Sb on S's site in free-standing monolayer 2H-MoS2 | rev-vdW-DF2 (remark: a lower bound, as the guest's own compounds aren't counted; not checked against measurements) | E_form (neutral, Mo-rich, solid Sb reservoir): 1.09 eV | E_form (neutral, S-rich, solid Sb reservoir): 2.43 eV
W substituting for S in an isolated 2H-WS2 monolayer biaxially stretched by 2% | rev-vdW-DF2 (remark: not checked against measurements) | ΔE_f(D⁰) with bcc W and α-S reservoirs: 6.80 eV | zero-charge formation energy in W-rich growth conditions: 5.57 eV | zero-charge formation energy in S-rich growth conditions: 9.25 eV
Ti_W in free-standing monolayer 2H-WSe2 | rev-vdW-DF2 (remark: a lower bound, as the guest's own compounds aren't counted; not checked against measurements) | neutral defect formation energy under W-rich conditions, with μ_Ti referenced to hcp Ti: -0.66 eV | neutral defect formation energy under Se-rich conditions, with μ_Ti referenced to hcp Ti: -2.14 eV
2H-MoSe2 (monolayer, free-standing), defect: NH_Se | r2SCAN+rVV10 (remark: not checked against measurements) | formation energy when neutral (from N2 gas, H2 gas and solid Se): -0.08 eV
P adatom on free-standing monolayer 2H-MoTe2 | rev-vdW-DF2 (remark: not checked against measurements) | formation energy when neutral (from black P): 2.83 eV
isolated K adatom on an unsupported hBN monolayer | DFT-HSE06 (remark: the electrons may not be bound; lacks dispersion, which matters here; not checked against measurements) | neutral defect formation energy referenced to bcc K: 0.83 eV